HISS gives an O vacancy with 2 N in place of 2 O beside it near the interface of amorphous Al2O3 on β-Ga2O3(-201) (1.1 Å into the β-Ga2O3 from interface 1) (remark: one site in one model; a metastable level in HSE06; involves a charge at which two N have bonded as N2 or its anion; the defect moves or rebonds away from this site; includes a wider rearrangement of the stack; the same calculation in HSE06 missed its lab check) a transition level above valence band of β-Ga2O3 (+6/+5) of 2.58 eV, a transition level above valence band of β-Ga2O3 (+5/+4) of 2.22 eV and a transition level above valence band of β-Ga2O3 (+4/+3) of 2.47 eV.
HSE gives a single potassium atom adsorbed on a suspended GaSe monolayer (remark: depends on the cell's size; not checked against measurements) a formation energy when neutral (from bcc K) of -0.11 eV.
r2SCAN+rVV10//rev-vdW-DF2 gives the reaction Hf(NH3)Cp2Cl* → Hf(NH3)Cp2* + Cl* on Hf/N-terminated HfN(100) (remark: the same calculation in rev-vdW-DF2 missed its lab check) an activation barrier from the adsorbed reactant of 0.41 eV.
RPBE ΔSCF on r2SCAN+rVV10 geometries predicts that a C atom (bonded to 3 H and N; one of 4 alike) of intact adsorbed SiMe2(NMe2)2 on bare Pt(111) (coverage 0.94 per nm²) (remark: its lab check passed, but had no case like this) has a core-level C 1s binding energy (from the Fermi level, calibrated to one measured line) of 285.37 eV.
r²SCAN predicts that a self-supporting film (orientation (100), thickness 0.73 nm) of OsSi (space group #221) (5 atomic layers, both faces Si-terminated, 300 K, current along [010]) (remark: not checked against measurements; a lower magnetic state may have been missed; magnetic here, unlike the bulk, perhaps spuriously; functionals differ widely on its moments; another spin state competes) has a ballistic conductance per width of 4.97 G₀/nm, a ballistic conductance per cross-sectional area of 0.524 ×10¹⁵ S/m², a ratio to the bulk's ballistic conductance per area of 1.21, a ratio to the bulk's conductivity (at the same constant relaxation time) of 0.429 and a share of the ballistic conductance in the majority spin channel of 34 %.
HSE06 on r2SCAN geometries predicts that InGaZnO4 (R3m) with As on 11.1% of the Zn sites (1.4×10²¹ cm⁻³) (crystal with Ga and Zn in separate layers, periodic array of neutral dopants, at the undoped r2SCAN lattice, site symmetry 1, no spin-orbit coupling) (remark: not checked against measurements; another form is close in energy, and other methods may prefer it; the valence band edge is ill-defined) has a calculated mean energy of the second-lowest impurity band in the gap (above the valence band edge) of 1.16 eV, a calculated bottom of the second-lowest impurity band in the gap (above the valence band edge) of 0.96 eV, a calculated top of the second-lowest impurity band in the gap (above the valence band edge) of 1.21 eV, a filling of the second-lowest impurity band in the gap of 100 %, a share on As of the second-lowest impurity band in the gap of 22 % and a share on As's neighbors of the second-lowest impurity band in the gap of 59 %.
r2SCAN molecular dynamics predicts that one impact of a neutral 25 eV Ar atom on isolated h-BN monolayer (incident along the normal, on a line that passes 0.08 Å from N at the top and 1.38 Å from B at the top, slab at 0 K, depths below the host's highest atom, negative above it) (remark: one trajectory, not a mean) has a depth of the projectile (at 103 fs) of -1.60 Å.
G₀W₀@r2SCAN + r2SCAN relaxation energies gives an Ir substitutional on Ta (IrTa) in orthorhombic Ta3N5 (on the 8f site with 6 N neighbours at a mean 2.09 Å) (remark: spin-orbit coupling matters here, and is left out; less sure for a partly filled d or f shell; a charge may not be stable; an unsure finite-size correction; not converged with the cell's size; not checked against measurements) a transition level above valence band (+6/+5) of 0.06 eV.
r²SCAN gives an O atom (bonded to 1 Ga and 2 Zn; 3.96 Å from the defect) at an O vacancy holding one H (charge +1; as H on metal; the missing O was bonded to 2 Ga and 1 Zn; nearest metals Ga at 1.8 Å, Ga at 2.7 Å, Zn at 3.0 Å, Zn at 3.5 Å and Ga at 3.6 Å) in non-crystalline Ga-Zn oxide of metal composition Ga:Zn = 1:1 (remark: not checked against measurements; a learned potential made the glass; without the cell's charged background, about 0.2 eV higher per unit of positive charge; with the core hole its sign may differ) an initial-state O 1s binding-energy shift (relative to its element's mean in the defect-free film) of -0.46 eV and an initial-state O 1s binding-energy shift (relative to the same atom without the defect) of -0.11 eV.
PBE0-D3(BJ)//ωB97X-D3(BJ) gives the gas-phase ligand exchange ScBr3 + SiCl(CH3)3 → ScBr2Cl + SiBr(CH3)3 (remark: not checked against measurements) a reaction enthalpy at 298 K of 3.7 kJ/mol.
r²SCAN predicts that an O atom (bonded to 2 Ga and 1 Zn; 3.53 Å from the defect) at interstitial H (charge +1; as a hydroxyl; nearest metals Zn at 2.3 Å, Ga at 2.4 Å, Zn at 2.5 Å, Ga at 2.7 Å and Ga at 3.2 Å) in non-crystalline Ga-Zn oxide of metal composition Ga:Zn = 2:1 (remark: not checked against measurements; a learned potential made the glass; includes a lasting rearrangement of the glass; without the cell's charged background, about 0.2 eV higher per unit of positive charge; with the core hole its sign may differ) has an initial-state O 1s binding-energy shift (relative to its element's mean in the defect-free film) of 0.04 eV and an initial-state O 1s binding-energy shift (relative to the same atom without the defect) of 0.01 eV.
r2SCAN+rVV10 gives a surface O atom (bonded to 4 Hf; 2.7 Å below the adsorbate-free surface's top heavy atom) beside reacted XeF2 (split into Xe (on Hf) and 2 × F (on Hf)) on clean (001)-oriented monoclinic HfO2 surface (coverage 0.95 per nm²) (remark: the surface is metastable, as it has a lower form; other products may be lower) a shortest bond length O-Hf of 2.07 Å and a longest bond length O-Hf of 2.42 Å.
rev-vdW-DF2 gives the reaction HiPr-amd* → iPr-amd* + H* on Al/Cu-terminated η2-CuAl(001) (axes b < c < a) (HiPr-amd: N,N'-diisopropylacetamidine, iPr-amd: N,N'-diisopropylacetamidinate) (remark: the barrier may be far too high, as the path may not begin at the reactant's lowest pose) a N-H distance in the transition state (breaking bond) of 1.51 Å, a magnitude of the transition state's imaginary frequency (rigid slab) of 1249 cm-1, a net Bader charge on the adsorbate in the transition state of -0.87 e and a zero-point correction to the forward barrier of -0.19 eV.
optB88-vdW//rev-vdW-DF2 predicts that the reaction OH* → H* + O* on Ru/Si-terminated CsCl-type RuSi(110) precovered with 12.3 Si per nm² (0.97 nm² cell) (remark: the same calculation in rev-vdW-DF2 missed its lab check on clean surfaces' barriers) has an activation barrier from the adsorbed reactant of 0.68 eV, a reverse activation barrier from the separately adsorbed products of 1.96 eV and an energy of the transition state less that on the clean surface, both relative to the gas of -1.02 eV.
r²SCAN predicts that Ge segregant at the N-terminated Cu(111)/WC-type TaN(0001) coincidence interface (one solute atom per 0.66 nm², matched at 4:3 surface cells, rotated by 30°, TaN strained by -0.6% and -0.6%) (remark: not checked against measurements; an idealized interface, with no sites tried inside the TaN; the fracture surfaces are metastable) has a free-surface segregation energy from a substitutional site in bulk Cu (negative if bound) (solute on the TaN fracture surface) of -1.17 eV.
r²SCAN predicts that an In atom (bonded to 6 O; 3.63 Å from the defect) at an O vacancy holding one H (charge +1; as H on metal; the missing O was bonded to 2 In and 1 Zn; nearest metals Zn at 1.8 Å, In at 2.1 Å, In at 2.6 Å, In at 3.7 Å and Zn at 3.8 Å) in non-crystalline In-Zn oxide of metal composition In:Zn = 2:1 (remark: such values missed their lab check, which had only other elements; a learned potential made the glass; includes a lasting rearrangement of the glass) has a quadrupole coupling C_Q of ¹¹⁵In of -218 MHz and a field-gradient asymmetry η of 0.31.
HSE gives Sc on Si's site next to Sc on Si's site in 4H-SiC (space group P63mc) (4H polytype, charge -1, spin 1/2, on the quasi-cubic site of Si and the quasi-cubic site of Si, about C1 symmetry, nucleus: Sc with 4 C at 2.09 to 2.13 Å, part of the defect, 2.12 Å from the atom with the most spin) (remark: not checked against measurements; the sign means little, as η is near 1) a quadrupole coupling eQVzz/h of ⁴⁵Sc of -12.2 MHz and a field-gradient asymmetry η of 0.97.
HSE06 on r2SCAN geometries gives an O atom (bonded to 2 Ga and 1 Zn; 3.58 Å from the defect) at interstitial H (charge +1; as a hydroxyl; nearest metals Ga at 2.4 Å, Zn at 2.6 Å, In at 2.7 Å, Ga at 3.2 Å and Zn at 3.3 Å) in low-density a-InGaZnO4 model with ρ = 4.75 g·cm⁻³ (remark: such values missed their lab check; a learned potential made the glass; includes a lasting rearrangement of the glass; the sign means little, as η is near 1) a quadrupole coupling C_Q of ¹⁷O of 4.66 MHz.
binary-encounter-Bethe (BEB) theory on G0W0 levels//ωB97X-D3(BJ) gives gaseous Ge(MeCp)2 (name: bis(methylcyclopentadienyl)germanium) (remark: not checked against measurements) an electron-impact ionization rate coefficient (Maxwellian electrons, kT = 2 eV) of 1.9e-15 m³/s, an electron-impact ionization rate coefficient (Maxwellian electrons, kT = 3 eV) of 1.2e-14 m³/s, an electron-impact ionization rate coefficient (Maxwellian electrons, kT = 5 eV) of 6.1e-14 m³/s and an electron-impact ionization rate coefficient (Maxwellian electrons, kT = 10 eV) of 2.7e-13 m³/s.
rev-vdW-DF2//r2SCAN+rVV10 gives the reaction O-H* + TiI4 → O-TiI3* + HI (first ligand exchange) on hydroxylated anatase TiO2(001), with 4.7 terminal OH per nm² (1.28 nm² cell) (remark: not checked against measurements) a reaction energy (from the separated reactants to the separated products) of -0.10 eV, a reaction energy (from the separated reactants to the separated products, at the best site found) of -0.39 eV, a reaction energy (from the separated reactants to the adsorbed products, before desorption) of -0.50 eV and a desorption energy of the gaseous product of 0.40 eV.
r²SCAN gives the vacancy–O complex (VW–OSe) in 2H-WSe2 (space group #194) (2H polytype, at the measured lattice, charge -1, Cs symmetry, local vibrational mode: the highest of 4) (remark: the ground state's spin is unsure) a harmonic wavenumber of 607 cm-1 and a harmonic wavenumber (¹⁸O in place of ¹⁶O at the defect's O) of 574 cm-1.
r2SCAN with semicore states predicts that an O atom (bonded to 4 In at 2.07 to 2.36 Å) in non-crystalline In-Zn oxide of metal composition In:Zn = 5:1 (defect-free, quenched sample 4) (remark: such values missed their lab check; a learned potential made the glass) has a quadrupole coupling C_Q of ¹⁷O of 1.93 MHz.
harmonic transition-state theory on r2SCAN+rVV10//rev-vdW-DF2 gives CO2* → CO* + O* on Si-terminated Mo3Si(110) with 3.0 CO nm⁻² preadsorbed (1.35 nm² cell) (remark: the same calculation in rev-vdW-DF2 missed its lab check on clean surfaces' barriers; any barrier to entering the layer is left out) a log10 of the reaction probability per collision from the gas (300 °C, if the layer doesn't block it) of -2.2.
r2SCAN+rVV10 gives wurtzite-structure GaN containing 8.33 at.% calcium and 8.33 at.% tin relative to total cations (stress-free, one quasi-random Ga40Ca4Sn4N48 cell, uniform polarization reversal through the layered hexagonal structure) a mean travel of the anions relative to the cations of 1.271 Å and an effective charge of an anion over its travel of -2.99 e.
ωB97X-D3(BJ) predicts that the reactant complex of the gas-phase protolysis Rh(NH2)F5 + NH3 → Rh(NH2)2F4 + HF (doublet) (remark: spin-contaminated) has a Rh-F distance (bond that the reaction breaks) of 1.91 Å, a Rh-F Mayer bond order (bond that the reaction breaks) of 0.66, a H-N distance (bond that the reaction breaks) of 1.02 Å, a H-N Mayer bond order (bond that the reaction breaks) of 0.93, a Rh-N distance (bond that the reaction forms) of 3.10 Å and a Rh-N Mayer bond order (bond that the reaction forms) of 0.03.
GGA-PBEsol predicts that Nd-doped polar orthorhombic HfO2 (Pca2₁) with Nd on 6.25% of cation sites and charge-compensating vacancies on 1.56% of O sites ((111) film at -2% biaxial strain, one quasi-random Hf30Nd2O63 cell, lowest unconstrained path found for polarization reversal in 32 formula units) (remark: not checked against measurements) has a switching barrier of 29.9 meV per formula unit.
r2SCAN on HSE06 geometries predicts that the vacancy–Si complex (VHf–SiHf) in zircon-type HfSiO4 (charge -1, spin 1/2, about C1 symmetry, nucleus: O with 1 Si at 1.63 Å and 2 Hf at 2.11 to 2.32 Å, 2.78 Å from the atom with the most spin) (remark: in a test radical the isotropic part was over 25% off the all-electron value) has an isotropic ¹⁷O hyperfine coupling a of -6.52 MHz and an axial ¹⁷O hyperfine coupling b (A∥ = a + 2b) of -6.09 MHz.
binary-encounter-Bethe (BEB) theory on Hartree-Fock orbitals with an ωB97M-V threshold gives gaseous CF2I2 (name: difluorodiiodomethane) (remark: this method missed its lab check) a peak total electron-impact ionization cross section of 12.6 Å².
rev-vdW-DF2 gives an ordered monolayer of the phosphonic acid C12H11O3P (R-PO(OH)2 → RPO3H* + ½ H2, R = biphenyl-4-yl) on unmodified iridium (111) (5.24 molecules per nm², 2 per cell) (remark: this kind of calculation missed its lab check; such changes were mostly too negative) a change in work function on coating of -3.28 eV.
PBEsol ΔSCF on r2SCAN geometries gives an added O atom (bonded to 1 Al at 1.84 Å and 4 Ti at 2.03 to 2.08 Å; 4.0 Å into the electrode from the electrode's outer plane) at interstitial O (4.0 Å into the electrode from the electrode's outer plane) in a stack of metal-insulator-metal stack (amorphous HfO2, Ti3AlC(001) electrodes) (remark: atoms' shifts narrowly missed their lab check; one small model of the interface; the stack's own moments are left out; the shift's zero is unsure by a few tenths of an eV; includes this model's interface dipole) a core-level O 1s binding-energy shift (relative to the mean line 3 to 5.5 Å from the metal in the amorphous HfO2 without the defect) of 0.33 eV, an initial-state part of the O 1s shift (relative to the mean line 3 to 5.5 Å from the metal in the amorphous HfO2 without the defect) of 0.80 eV and a final-state (screening) part of the O 1s shift (relative to the mean line 3 to 5.5 Å from the metal in the amorphous HfO2 without the defect) of -0.47 eV.
rev-vdW-DF2 predicts that adsorbed RuF2 on Al/Ru-terminated RuAl(110) has a net Bader charge on the adsorbate of -1.21 e, a work function change on adsorption (one adsorbate per 1.01 nm²) of -0.04 eV and a highest harmonic wavenumber of the adsorbate of 451 cm-1.
LDA on r2SCAN+rVV10 geometries gives a free-standing (001) film of 6 cation layers cut from polar orthorhombic (Pca21) Hf0.5Zr0.5O2 (polar axis c, Hf and Zr in alternate planes, 1×2 cell, with 2 × (OH⁻ added on the positive face and H⁺ added on the negative face), doped with 1 Ba for Hf and 1 O vacancy per 53 Å² cell, dopants in the outermost cation layer at the polarization's negative face) (remark: not checked against measurements; sensitive to the arrangement of H) a change on doping in the vacuum-level step (polarization's positive face minus polarization's negative face) of -0.52 eV.